1. Ag<sub>2</sub>HgGeTeSe<sub>3</sub> [Cm], Te vacancy (V<sub>Te</sub>), growth conditions most conducive to defect formation: r2SCAN+rVV10 with HSE06 band edges (remark: further charges may be stable) defect formation energy of the 0 charge state for E<sub>F</sub> at the valence band edge 1.22 eV
2. HgCd<sub>4</sub>Se<sub>5</sub> (mercury cadmium selenide) [P3m1], Cd vacancy (V<sub>Cd</sub>), Wyckoff position 1b at (1/3, 2/3, 0.1): r2SCAN+rVV10 with HSE06 band edges zero-phonon line for electron capture in charge state -1 0.62 eV, relaxation energy for electron capture in charge state -1 0.28 eV, average phonon energy for electron capture in charge state -1 14 meV, classical barrier height E<sub>b</sub> for radiationless electron capture at defect charge -1 0.10 eV, luminescence peak if a centre of charge -1 captures an electron radiatively 0.33 eV, full width at half maximum of the emission band at 300 K for electron capture at charge -1 0.29 eV
3. MgHf<sub>3</sub>N<sub>4</sub> (magnesium hafnium nitride) [Pm-3m], (210) face, outermost layer Hf<sub>2</sub>N<sub>2</sub>, subsurface MgHfN<sub>2</sub>: r2SCAN E<sub>vac</sub> − E<sub>F</sub> 2.35 eV
4. LaCuOSe [P4/nmm], Se vacancy (V<sub>Se</sub>), growth conditions most conducive to defect formation: r2SCAN with HSE06 band edges (remark: further charges may be stable) formation energy ΔE<sub>f</sub> with the Fermi level at the center of the bandgap 2.06 eV
5. Ta<sub>2</sub>O<sub>5</sub> (tantalum oxide) [Cm], S-for-O substitution (S<sub>O</sub>), Wyckoff 2a (0.59, 0, 0.37), at the chemical potential limit that most favors the defect: r2SCAN with HSE06 band edges (remark: further charges may be stable) formation energy ΔE<sub>f</sub> with the Fermi level at the center of the bandgap 0.14 eV
6. Lu<sub>3</sub>ScO<sub>6</sub> (lutetium scandium oxide) [R-3], Zr-for-Lu substitution (Zr<sub>Lu</sub>): DD-RSH-CAM (+/0) thermodynamic transition level above the valence band edge 6.59 eV, (+/0) thermodynamic transition level below the conduction band edge 0.72 eV, (0/-) thermodynamic transition level above the valence band edge 6.61 eV, (0/-) thermodynamic transition level below the conduction band edge 0.71 eV, (-/2-) thermodynamic transition level above the valence band edge 7.07 eV, (-/2-) thermodynamic transition level below the conduction band edge 0.25 eV
7. Hf<sub>0.25</sub>Sc<sub>0.75</sub>Ge<sub>2</sub> [Cmcm], random alloy: r2SCAN average first-neighbour Hf–Ge interatomic distance 2.89 angstrom, average first-neighbour Sc–Ge interatomic distance 2.90 angstrom
8. CuMg2GaSe4 [I-42m], Mg vacancy, in the growth that favours it most: r2SCAN with HSE06 band edges (remark: further charges may be stable) formation energy ΔE<sub>f</sub> with the Fermi level at the center of the bandgap 0.91 eV
9. α-La<sub>2</sub>WO<sub>6</sub>, H interstitial (H<sub>i</sub>): r2SCAN with HSE06 band edges (+/0) thermodynamic transition level above the valence band edge 3.50 eV, (+/0) thermodynamic transition level below the conduction band edge 0.84 eV
10. Ga2TeS2 [Cc], S on Ga's site, site 4a at 0 0.07 0: r2SCAN+rVV10 with HSE06 band edges (+/0) thermodynamic transition level above the valence band edge 0.72 eV, (+/0) thermodynamic transition level below the conduction band edge 1.80 eV, (0/-) thermodynamic transition level above the valence band edge 1.06 eV, (0/-) thermodynamic transition level below the conduction band edge 1.47 eV, (-/2-) thermodynamic transition level above the valence band edge 1.86 eV, (-/2-) thermodynamic transition level below the conduction band edge 0.67 eV
11. petedunnite (CaZnSi2O6) [C2/c], Ca vacancy: HSE06 (-/2-) thermodynamic transition level above the valence band edge 1.16 eV, (-/2-) thermodynamic transition level below the conduction band edge 5.02 eV
12. Y3CuO6 [P-1], O vacancy, site 2i at 0.48 0.74 0.98: HSE06 (remark: further charges may be stable) (2+/+) thermodynamic transition level above the valence band edge 0.99 eV, (2+/+) thermodynamic transition level below the conduction band edge 1.27 eV
13. columbite NiNb<sub>2</sub>O<sub>6</sub>: r2SCAN+U magnetic moment 0.22 μ_B/atom
14. BaLa<sub>4</sub>Cu<sub>4</sub>FeO<sub>13</sub> [P4/m], (110) face, outermost layer half a plane of BaFeO, subsurface O: r2SCAN surface energy 1.15 J m⁻²
15. BiIn2GaS6 [P21/m], Ho on Bi's site, in the growth that favours it most: r2SCAN+rVV10 with HSE06 band edges (remark: further charges may be stable) defect formation energy of the +4 charge state for E<sub>F</sub> at the valence band edge -1.65 eV, defect formation energy of the +2 charge state for E<sub>F</sub> at the valence band edge -0.57 eV, defect formation energy of the 0 charge state for E<sub>F</sub> at the valence band edge 0.37 eV
16. Bi<sub>2</sub>Ti<sub>4</sub>O<sub>11</sub> (bismuth titanium oxide) [C2/c], Ti vacancy (V<sub>Ti</sub>), 8f site at (0.15, 0.26, 0.02), most favorable growth conditions for the defect: r2SCAN with HSE06 band edges (remark: further charges may be stable) defect formation energy of the +2 charge state for E<sub>F</sub> at the valence band edge 3.31 eV, defect formation energy of the +1 charge state for E<sub>F</sub> at the valence band edge 4.13 eV, defect formation energy of the 0 charge state for E<sub>F</sub> at the valence band edge 5.37 eV, defect formation energy of the -1 charge state for E<sub>F</sub> at the valence band edge 6.74 eV, defect formation energy of the -2 charge state for E<sub>F</sub> at the valence band edge 7.94 eV, defect formation energy of the -4 charge state for E<sub>F</sub> at the valence band edge 10.04 eV